Compound & Space group & System & Theory & Remark & Result \\
\hline
Ti$_{2}$SnSSe$_{5}$ & P3m1 & on the lattice of Hf2SnSSe5 & HSE06+D3(BJ) & - & calculated direct gap E$_{g}$,dir 0.833 eV \\
Ni5In3 & Cmmm & +1.6% biaxial strain in the (010) plane, other dimensions held & PBEsol & - & calculated band gap 0.00 eV \\
La$_{2}$FeAlO$_{6}$ & P4/mmm & - & LAK & doubtful: it includes the strain energy of another functional's geometry & formation energy from the elements -3.24 eV per atom \\
Ba$_{2}$Cu$_{2}$BiAs & P$\bar{6}$m2 & P-6m2 order with 50% unlike pairs & PET-MAD-S 1.6 (machine-learned potential) & - & formation energy from the elements -0.79 eV per atom \\
Nb3Pt2 & I4/mmm & - & PBEsol & - & bulk modulus K 221 GPa \\
CaZnV2O7 & C2 & - & r2SCAN+D3(BJ)-ATM & - & average electron effective mass 2.23 mₑ \\
Si & Ia-3 & +3% uniaxial strain along [110], other dimensions held & r2SCAN & - & mean nearest-neighbor separation 2.327 Å; min. Si–1NN distance 2.323 Å; maximum distance from Si to its first-shell neighbors 2.446 Å \\
Zr$_{2}$PbC & P6$_{3}$/mmc & - & PET-OMat-S (machine-learned potential) & - & mean atomic volume 18.8 Å³ per atom \\
NaPbHfNbO$_{6}$ & F$\bar{4}$3m & - & PBEsol & doubtful & hole conductivity effective mass (directional harmonic mean) 1.678 mₑ \\
Ti$_{4}$W$_{5}$ & I4/mmm & +3.6% uniaxial strain along [100] & HSE06 & - & mean atomic volume 16.3 Å³ per atom \\
Mg$_{2}$TiSiN$_{4}$ & Pmn2$_{1}$ & +1.5% biaxial strain in the (001) plane, other dimensions held & DD-RSH-CAM & - & calculated direct gap E$_{g}$,dir 5.041 eV \\
NaCaCoH6 & F-43m & - & vdW-DF-C09 & - & formation energy from the elements -0.55 eV per atom \\
C15 HfW$_{2}$ & Fd$\bar{3}$m & - & PET-OMat-S (machine-learned potential) & without LO-TO splitting & ω$_{max}$(Γ) 268 cm-1 \\
CsAlAsH & P3m1 & +0.8% biaxial strain in the (0001) plane & r2SCAN & - & mean atomic volume 25.0 Å³ per atom \\
NiTaF6 & P4/mmm & P4/mmm order with 33% unlike pairs & MACE-MPA-0 (machine-learned potential) & - & mean atomic volume 16.6 Å³ per atom \\
Ag5Si & Amm2 & - & rMS-RPBEl & doubtful: it includes the strain energy of another functional's geometry & formation energy from the elements 0.12 eV per atom \\
Gd$_{2}$Sc$_{2}$O & P4/mmm & at 8 GPa & PBEsol & - & mean atomic volume 19.2 Å³ per atom \\
AgCuAuI$_{2}$Br$_{2}$ & Aem2 & - & PET-OMat-S (machine-learned potential) & - & formation energy from the elements -0.29 eV per atom \\
Be$_{3}$N$_{2}$ & P6$_{3}$/mmc & +3% biaxial strain in the (0001) plane, other dimensions held & HSE06 & - & average electron effective mass 0.34 mₑ \\
CrRh$_{2}$Pb & I4/mmm & on the lattice of CrRh2Sn & LDA & - & magnetization M 0.00 μ_B/atom \\
RuPd$_{2}$NiSi$_{4}$ & Pm & -0.5% uniaxial strain along [010] & r2SCAN & - & mean atomic volume 13.7 Å³ per atom \\
Cs4PtO4 & C2/m & -1.5% biaxial strain in the (001) plane & r2SCAN & - & maximum distance from O to its first-shell neighbors 1.945 Å; lattice strain Δd/d$_{0}$ of the (001) planes 0.989 % \\
CTe2 & P42/mnm & - & rVV10 & doubtful: two programs disagree under rVV10 & average electron effective mass 0.52 mₑ \\
FeCoSi & Pnma & at 10 GPa & r2SCAN & - & magnetization M 1.04 μ_B/atom \\
YTiAu6 & Pmm2 & - & LDA & doubtful: it includes the strain energy of another functional's geometry & formation energy from the elements -0.56 eV per atom \\
La$_{2}$Mn$_{3}$ZnSi$_{4}$ & P$\bar{4}$m2 & no spin & rev-vdW-DF2 & doubtful: it includes the strain energy of another functional's geometry & E − E$_{FM}$ (FM-initialized reference) 236.7 meV per Mn atom \\
InGaZnO$_{4}$ & R3m & - & MS2 & - & hole conductivity effective mass (directional harmonic mean) 1.061 mₑ \\
RbAgC2 & P42/mmc & - & TASK & doubtful & hole conductivity effective mass (directional harmonic mean) 1.019 mₑ \\
Ba$_{3}$SiS$_{4}$O & R3m & at 2 GPa & PBEsol+SOC & - & calculated band gap 2.72 eV \\
V$_{6}$Ga$_{2}$C & P4/mmm & - & RPA@r2SCAN & - & formation energy from the elements -0.33 eV per atom \\
AgAlSiTe$_{4}$ & I$\bar{4}$ & +1.6% uniaxial strain along [001] & HSE06 & - & average electron effective mass 0.48 mₑ \\
HfO$_{3}$ & Cmcm & -0.5% biaxial strain in the (010) plane & r2SCAN+D3(BJ) & doubtful & hole conductivity effective mass (directional harmonic mean) 3.453 mₑ \\